- (11-20)-oriented wurtzite zinc(II) sulfide surface in No. 186, slab thickness = 7.7 Å: PET-OMAD-S (machine-learned potential) surface energy per unit area 0.5 J m⁻²